Calculated properties

[r2SCAN] CuIr in No. 164: mean atomic volume = 13.1 Å³/atom
[PBEsol] N5Th3TiZr in No. 8: mass per unit volume = 10.64 g/cm³, decomposition energy ΔEd (compound minus competing phases) = 152 meV per atom, density of states at the Fermi level = 0.43 per eV per atom